1. GaBe8Co (R3m, No. 160), spin-orbit: if heavy: phonons alone in r2SCAN, at 300 K intrinsic (phonon-limited) resistivity ρe-ph at T = 300 K (r²SCAN plus SOC correction, if any) 29.95 μΩ-cm, conduction-electron mean free path at 300 K calculated with r2SCAN plus any correction for spin-orbit interaction 5.9 nm
2. CuNiMg2GeP (Pmm2, No. 25), spin-orbit: if heavy: phonons alone in r2SCAN, at 300 K intrinsic (phonon-limited) resistivity ρe-ph at T = 300 K (r²SCAN plus SOC correction, if any) 18.07 μΩ-cm, conduction-electron mean free path at 300 K calculated with r2SCAN plus any correction for spin-orbit interaction 8.2 nm
3. Mg7Sc2N (P-3m1, No. 164), spin-orbit: if heavy: phonons alone in r2SCAN, at 300 K intrinsic (phonon-limited) resistivity ρe-ph at T = 300 K (r²SCAN plus SOC correction, if any) 14.00 μΩ-cm, conduction-electron mean free path at 300 K calculated with r2SCAN plus any correction for spin-orbit interaction 11.1 nm
4. Al2Pd5Hf (I4/mmm, No. 139), spin-orbit: if heavy: the Boltzmann equation for a metal (on r2SCAN's electron-phonon coupling, with PBEsol's spin-orbit correction) intrinsic (phonon-limited) resistivity ρe-ph at T = 300 K (r²SCAN plus SOC correction, if any) 18.13 μΩ-cm, intrinsic (phonon-limited) resistivity along the easy transport direction at 300 K 14.59 μΩ-cm, electrical resistivity anisotropy ratio (max/min) 2.41, conduction-electron mean free path at 300 K calculated with r2SCAN plus any correction for spin-orbit interaction 12.3 nm, r2SCAN Drude scattering time τ of electrons at 300 K, including any SOC correction 18.6 fs, r2SCAN resistivity of a square wire of width 8 nm at 300 K, including any spin-orbit correction 28.1 μΩ-cm
5. TlLu2C (R-3m, No. 166), spin-orbit: if heavy: the Boltzmann equation for a metal (on r2SCAN's electron-phonon coupling, with PBEsol's spin-orbit correction) intrinsic (phonon-limited) resistivity ρe-ph at T = 300 K (r²SCAN plus SOC correction, if any) 31.99 μΩ-cm, intrinsic (phonon-limited) resistivity along the easy transport direction at 300 K 23.41 μΩ-cm, electrical resistivity anisotropy ratio (max/min) 5.12, conduction-electron mean free path at 300 K calculated with r2SCAN plus any correction for spin-orbit interaction 11.8 nm, r2SCAN Drude scattering time τ of electrons at 300 K, including any SOC correction 17.6 fs, r2SCAN resistivity of a square wire of width 8 nm at 300 K, including any spin-orbit correction 40.9 μΩ-cm
6. Al4ZnTi2Mg (Pmmm, No. 47), spin-orbit: if heavy: phonons alone in r2SCAN, at 300 K intrinsic (phonon-limited) resistivity ρe-ph at T = 300 K (r²SCAN plus SOC correction, if any) 10.08 μΩ-cm, conduction-electron mean free path at 300 K calculated with r2SCAN plus any correction for spin-orbit interaction 17.4 nm
7. TcTa3 (P4/mmm, No. 123), spin-orbit: if heavy: the Boltzmann equation for a metal (on r2SCAN's electron-phonon coupling, with PBEsol's spin-orbit correction) intrinsic (phonon-limited) resistivity ρe-ph at T = 300 K (r²SCAN plus SOC correction, if any) 7.93 μΩ-cm, electrical resistivity due to phonon scattering at 300 K in the direction of highest conductivity (r²SCAN plus any spin-orbit coupling correction) 7.24 μΩ-cm, resistivity anisotropy ρ_max/ρ_min (r2SCAN, with any spin-orbit correction) 1.35, conduction-electron mean free path at 300 K calculated with r2SCAN plus any correction for spin-orbit interaction 11.4 nm, r2SCAN Drude scattering time τ of electrons at 300 K, including any SOC correction 14.2 fs, r2SCAN resistivity of a square wire of width 8 nm at 300 K, including any spin-orbit correction 17.5 μΩ-cm
8. Os2ZrHf (Fm-3m, No. 225), spin-orbit: if heavy: the Boltzmann equation for a metal (on r2SCAN's electron-phonon coupling, with PBEsol's spin-orbit correction) intrinsic (phonon-limited) resistivity ρe-ph at T = 300 K (r²SCAN plus SOC correction, if any) 5.15 μΩ-cm, electrical resistivity due to phonon scattering at 300 K in the direction of highest conductivity (r²SCAN plus any spin-orbit coupling correction) 5.15 μΩ-cm, resistivity anisotropy ρ_max/ρ_min (r2SCAN, with any spin-orbit correction) 1.00, conduction-electron mean free path at 300 K calculated with r2SCAN plus any correction for spin-orbit interaction 61.5 nm, r2SCAN Drude scattering time τ of electrons at 300 K, including any SOC correction 60.7 fs, r2SCAN resistivity of a square wire of width 8 nm at 300 K, including any spin-orbit correction 35.9 μΩ-cm
9. ZnAuRb (P-3m1, No. 164), spin-orbit: if heavy: the Boltzmann equation for a metal (on r2SCAN's electron-phonon coupling, with PBEsol's spin-orbit correction) intrinsic (phonon-limited) resistivity ρe-ph at T = 300 K (r²SCAN plus SOC correction, if any) 37.63 μΩ-cm, intrinsic (phonon-limited) resistivity along the easy transport direction at 300 K 25.25 μΩ-cm, electrical resistivity anisotropy ratio (max/min) 75.55, conduction-electron mean free path at 300 K calculated with r2SCAN plus any correction for spin-orbit interaction 7.9 nm, r2SCAN Drude scattering time τ of electrons at 300 K, including any SOC correction 8.4 fs, r2SCAN resistivity of a square wire of width 8 nm at 300 K, including any spin-orbit correction 39.4 μΩ-cm
10. GaZn2Pt3 (Pmmm, No. 47), spin-orbit: if heavy: the Boltzmann equation for a metal (on r2SCAN's electron-phonon coupling, with PBEsol's spin-orbit correction) intrinsic (phonon-limited) resistivity ρe-ph at T = 300 K (r²SCAN plus SOC correction, if any) 6.67 μΩ-cm, intrinsic (phonon-limited) resistivity along the easy transport direction at 300 K 4.84 μΩ-cm, electrical resistivity anisotropy ratio (max/min) 1.84, conduction-electron mean free path at 300 K calculated with r2SCAN plus any correction for spin-orbit interaction 22.1 nm, r2SCAN Drude scattering time τ of electrons at 300 K, including any SOC correction 15.6 fs, r2SCAN resistivity of a square wire of width 8 nm at 300 K, including any spin-orbit correction 14.9 μΩ-cm
11. In2Cu2Pd5 (P4/mmm, No. 123), spin-orbit: if heavy: phonons alone in r2SCAN, at 300 K intrinsic (phonon-limited) resistivity ρe-ph at T = 300 K (r²SCAN plus SOC correction, if any) 6.64 μΩ-cm, conduction-electron mean free path at 300 K calculated with r2SCAN plus any correction for spin-orbit interaction 23.8 nm
12. Au4Ag3Pd5 (P-4m2, No. 115), spin-orbit: if heavy: the Boltzmann equation for a metal (on r2SCAN's electron-phonon coupling, with PBEsol's spin-orbit correction) intrinsic (phonon-limited) resistivity ρe-ph at T = 300 K (r²SCAN plus SOC correction, if any) 4.16 μΩ-cm, electrical resistivity due to phonon scattering at 300 K in the direction of highest conductivity (r²SCAN plus any spin-orbit coupling correction) 3.52 μΩ-cm, resistivity anisotropy ρ_max/ρ_min (r2SCAN, with any spin-orbit correction) 1.86, conduction-electron mean free path at 300 K calculated with r2SCAN plus any correction for spin-orbit interaction 57.8 nm, Drude scattering time τ at 300 K 72.8 fs, r2SCAN resistivity of a square wire of width 8 nm at 300 K, including any spin-orbit correction 36.4 μΩ-cm
13. AlTi2B2N2 (R-3m, No. 166), spin-orbit: if heavy: phonons alone in r2SCAN, at 300 K intrinsic (phonon-limited) resistivity ρe-ph at T = 300 K (r²SCAN plus SOC correction, if any) 12.93 μΩ-cm, conduction-electron mean free path at 300 K calculated with r2SCAN plus any correction for spin-orbit interaction 13.0 nm
14. Ti2ScB6 (P6/mmm, No. 191), spin-orbit: if heavy: phonons alone in r2SCAN, at 300 K intrinsic (phonon-limited) resistivity ρe-ph at T = 300 K (r²SCAN plus SOC correction, if any) 10.42 μΩ-cm, conduction-electron mean free path at 300 K calculated with r2SCAN plus any correction for spin-orbit interaction 17.2 nm
15. Zr2ScB2N2 (R-3m, No. 166), spin-orbit: if heavy: phonons alone in r2SCAN, at 300 K intrinsic (phonon-limited) resistivity ρe-ph at T = 300 K (r²SCAN plus SOC correction, if any) 19.84 μΩ-cm, conduction-electron mean free path at 300 K calculated with r2SCAN plus any correction for spin-orbit interaction 13.9 nm
16. In2NaSe2 (R-3m, No. 166), spin-orbit: if heavy: phonons alone in r2SCAN, at 300 K intrinsic (phonon-limited) resistivity ρe-ph at T = 300 K (r²SCAN plus SOC correction, if any) 119.05 μΩ-cm, conduction-electron mean free path at 300 K calculated with r2SCAN plus any correction for spin-orbit interaction 4.1 nm
17. Cr6AlSi2B6 (Cmmm), spin-orbit: if heavy: phonons alone in r2SCAN, at 300 K intrinsic (phonon-limited) resistivity ρe-ph at T = 300 K (r²SCAN plus SOC correction, if any) 14.34 μΩ-cm
18. BeHfSi (P63/mmc, No. 194), spin-orbit: if heavy: the Boltzmann equation for a metal (on r2SCAN's electron-phonon coupling, with PBEsol's spin-orbit correction) intrinsic (phonon-limited) resistivity ρe-ph at T = 300 K (r²SCAN plus SOC correction, if any) 22.17 μΩ-cm, electrical resistivity due to phonon scattering at 300 K in the direction of highest conductivity (r²SCAN plus any spin-orbit coupling correction) 19.53 μΩ-cm, resistivity anisotropy ρ_max/ρ_min (r2SCAN, with any spin-orbit correction) 1.22, conduction-electron mean free path at 300 K calculated with r2SCAN plus any correction for spin-orbit interaction 33.2 nm, r2SCAN Drude scattering time τ of electrons at 300 K, including any SOC correction 54.3 fs, r2SCAN resistivity of a square wire of width 8 nm at 300 K, including any spin-orbit correction 81.6 μΩ-cm
19. Ti2Zn3Al3 (Pmmm), spin-orbit: if heavy: phonons alone in r2SCAN, at 300 K intrinsic (phonon-limited) resistivity ρe-ph at T = 300 K (r²SCAN plus SOC correction, if any) 9.44 μΩ-cm, conduction-electron mean free path at 300 K calculated with r2SCAN plus any correction for spin-orbit interaction 16.4 nm
20. YLuAsTe (R3m, No. 160), spin-orbit: if heavy: the Boltzmann equation for a metal (on r2SCAN's electron-phonon coupling, with PBEsol's spin-orbit correction) intrinsic (phonon-limited) resistivity ρe-ph at T = 300 K (r²SCAN plus SOC correction, if any) 25.13 μΩ-cm, electrical resistivity due to phonon scattering at 300 K in the direction of highest conductivity (r²SCAN plus any spin-orbit coupling correction) 21.10 μΩ-cm, resistivity anisotropy ρ_max/ρ_min (r2SCAN, with any spin-orbit correction) 1.93, conduction-electron mean free path at 300 K calculated with r2SCAN plus any correction for spin-orbit interaction 8.2 nm, Drude scattering time τ at 300 K 11.7 fs, r2SCAN resistivity of a square wire of width 8 nm at 300 K, including any spin-orbit correction 41.3 μΩ-cm
21. Sr2C12HF (P-6m2, No. 187), spin-orbit: if heavy: phonons alone in r2SCAN, at 300 K intrinsic (phonon-limited) resistivity ρe-ph at T = 300 K (r²SCAN plus SOC correction, if any) 9.04 μΩ-cm, conduction-electron mean free path at 300 K calculated with r2SCAN plus any correction for spin-orbit interaction 18.2 nm
22. PtNiMg4 (I422, No. 97), spin-orbit: if heavy: the Boltzmann equation for a metal (on r2SCAN's electron-phonon coupling, with PBEsol's spin-orbit correction) intrinsic (phonon-limited) resistivity ρe-ph at T = 300 K (r²SCAN plus SOC correction, if any) 13.07 μΩ-cm, electrical resistivity due to phonon scattering at 300 K in the direction of highest conductivity (r²SCAN plus any spin-orbit coupling correction) 11.08 μΩ-cm, resistivity anisotropy ρ_max/ρ_min (r2SCAN, with any spin-orbit correction) 1.84, conduction-electron mean free path at 300 K calculated with r2SCAN plus any correction for spin-orbit interaction 15.6 nm, Drude scattering time τ at 300 K 25.3 fs, r2SCAN resistivity of a square wire of width 8 nm at 300 K, including any spin-orbit correction 34.8 μΩ-cm
23. NiP2 (Pnnm), spin-orbit: if heavy: phonons alone in r2SCAN, at 300 K intrinsic (phonon-limited) resistivity ρe-ph at T = 300 K (r²SCAN plus SOC correction, if any) 17.67 μΩ-cm, conduction-electron mean free path at 300 K calculated with r2SCAN plus any correction for spin-orbit interaction 26.8 nm
24. ZrHf3B4 (Pmm2, No. 25), spin-orbit: if heavy: the Boltzmann equation for a metal (on r2SCAN's electron-phonon coupling, with PBEsol's spin-orbit correction) intrinsic (phonon-limited) resistivity ρe-ph at T = 300 K (r²SCAN plus SOC correction, if any) 19.31 μΩ-cm, intrinsic (phonon-limited) resistivity along the easy transport direction at 300 K 11.06 μΩ-cm, electrical resistivity anisotropy ratio (max/min) 3.27, conduction-electron mean free path at 300 K calculated with r2SCAN plus any correction for spin-orbit interaction 6.4 nm, r2SCAN Drude scattering time τ of electrons at 300 K, including any SOC correction 10.5 fs, r2SCAN resistivity of a square wire of width 8 nm at 300 K, including any spin-orbit correction 15.5 μΩ-cm